Relaxed structures from a DFT study of B on C's site next to Ga on Si's site in SiC (P63mc); 4H polytype, on the hexagonal site of Si and the quasi-cubic site of C

They can include metastable forms, forms that only their symmetry keeps from distorting, and reference structures, such as a clean host or a free molecule. Many lattices were held, and may come from another functional. Learned potentials proposed many of the starting structures, and made any amorphous part.

A supercell with the defect (1 B, 79 C, 1 Ga and 79 Si atoms, charge -1, net moment 1 μB), relaxed in HSE06:
160
Lattice="-6.1558 10.6622 0 7.6948 -2.6655 -10.0772 -12.3116 -5.3311 0" pbc="T T T"
Si -4.618 -2.676 -10.075
Si -6.158 -0.001 -10.075
Si -3.079 -0.005 -10.075
Si -7.699 2.671 -10.071
Si -4.615 2.666 -10.075
Si 1.541 2.673 -10.075
Si 0.004 5.339 -10.074
C -6.257 -5.293 -8.235
C -2.971 -5.284 -8.231
C -7.702 -2.659 -8.19
C -4.617 -2.677 -8.186
C 1.526 -2.662 -8.189
C 4.573 -2.663 -8.186
C -1.529 -2.649 -8.188
C -9.219 -0.016 -8.184
C -6.151 -0.003 -8.184
C -3.081 -0.006 -8.186
C -0.005 0.008 -8.188
C 3.054 0.005 -8.189
B -10.778 2.528 -8.239
C -7.649 2.669 -8.18
C -4.6 2.664 -8.185
C -1.542 2.656 -8.187
C 1.538 2.675 -8.185
C -6.129 5.334 -8.186
C -3.075 5.331 -8.186
C -0.02 5.307 -8.185
Si -6.17 -3.562 -7.565
Si -3.06 -3.557 -7.568
Si -0.002 -3.553 -7.56
Si -7.691 -0.894 -7.556
Si -4.618 -0.901 -7.559
Si -1.537 -0.884 -7.56
Si 1.528 -0.885 -7.562
Si 4.597 -0.883 -7.566
Si -6.137 1.777 -7.557
Si -3.075 1.77 -7.559
Si 0.001 1.782 -7.561
Si 3.072 1.779 -7.561
Si -4.607 4.442 -7.559
Si -1.544 4.431 -7.559
Si -7.674 4.451 -7.562
Si 1.537 4.456 -7.556
Si -3.096 7.111 -7.561
Ga -4.61 -6.137 -7.52
Si -9.174 1.773 -7.521
Si -0.061 7.094 -7.527
C -7.697 -6.223 -5.663
C -9.235 -3.554 -5.665
C -6.158 -3.565 -5.665
C -3.078 -3.563 -5.666
C -10.774 -0.881 -5.66
C -7.693 -0.895 -5.66
C -4.619 -0.896 -5.665
C -1.54 -0.89 -5.665
C 1.536 -0.888 -5.666
C -6.15 1.773 -5.66
C -3.078 1.773 -5.664
C 0 1.779 -5.666
C -7.692 4.44 -5.658
C -4.617 4.441 -5.662
C -1.544 4.439 -5.663
C -6.158 7.107 -5.664
C -3.085 7.108 -5.664
C -12.335 1.767 -5.626
C -9.212 1.768 -5.626
C -10.772 4.437 -5.539
Si -6.154 -5.341 -5.018
Si -7.691 -2.672 -5.042
Si -4.617 -2.676 -5.045
Si -1.544 -2.67 -5.045
Si -9.228 0 -5.03
Si -6.154 -0.003 -5.04
Si -3.081 -0.005 -5.045
Si 0 0.002 -5.044
Si 3.082 -0.001 -5.045
Si -10.773 2.659 -5.028
Si -7.687 2.666 -5.028
Si -4.615 2.664 -5.04
Si -1.539 2.667 -5.044
Si 1.54 2.673 -5.044
Si -9.234 5.323 -5.018
Si -6.157 5.331 -5.04
Si -3.079 5.333 -5.042
Si -0.006 5.33 -5.029
Si -4.618 7.998 -5.044
Si -1.546 7.997 -5.029
C -9.231 -5.332 -3.157
C -10.77 -2.66 -3.159
C -7.692 -2.67 -3.152
C -4.616 -2.67 -3.151
C -3.084 -0.004 -3.16
C -0.001 0.002 -3.158
C -4.618 2.665 -3.153
C -1.541 2.669 -3.16
C -3.078 5.335 -3.153
C -7.698 7.994 -3.158
C -4.614 7.997 -3.158
C -12.313 -0.006 -3.14
C -9.232 -0.003 -3.143
C -6.156 -0.002 -3.15
C -13.856 2.667 -3.138
C -10.773 2.651 -3.129
C -7.689 2.668 -3.139
C -12.321 5.332 -3.128
C -9.223 5.334 -3.127
C -6.153 5.334 -3.148
Si -10.764 -4.437 -2.535
Si -7.696 -4.443 -2.511
Si -12.311 -1.781 -2.517
Si -9.226 -1.776 -2.523
Si -6.153 -1.78 -2.521
Si -3.077 -1.778 -2.523
Si -13.85 0.888 -2.516
Si -10.772 0.882 -2.509
Si -7.693 0.889 -2.518
Si -4.617 0.889 -2.521
Si -1.548 0.893 -2.537
Si -15.391 3.558 -2.516
Si -12.31 3.551 -2.512
Si -9.234 3.551 -2.513
Si -6.153 3.558 -2.516
Si -3.081 3.558 -2.527
Si -10.771 6.217 -2.514
Si -7.69 6.223 -2.511
Si -4.615 6.224 -2.52
Si -6.156 8.88 -2.537
C -10.754 -4.429 -0.659
C -1.558 0.902 -0.662
C -6.155 8.871 -0.658
C -12.31 -1.783 -0.623
C -9.218 -1.77 -0.638
C -6.15 -1.775 -0.625
C -13.849 0.888 -0.619
C -10.772 0.883 -0.614
C -7.692 0.893 -0.623
C -4.618 0.892 -0.625
C -15.389 3.559 -0.619
C -12.311 3.553 -0.615
C -9.234 3.553 -0.617
C -6.156 3.561 -0.621
C -3.089 3.565 -0.642
C -13.848 6.222 -0.616
C -10.77 6.221 -0.618
C -7.692 6.224 -0.617
C -4.615 6.227 -0.624
C -9.231 8.888 -0.625
Si -0.003 0.014 -0.067
Si -10.755 -2.663 -0.007
Si -7.69 -2.663 0.001
Si -9.229 -0.001 -0.001
Si -6.156 0.001 -0.002
Si -3.075 0.004 0.001
Si -16.933 2.675 0.001
Si -7.695 2.668 0
Si -4.619 2.67 -0.003
Si -1.555 2.667 -0.011
Si -9.232 5.33 0
Si -3.082 5.332 -0.004
Si -10.769 7.998 0
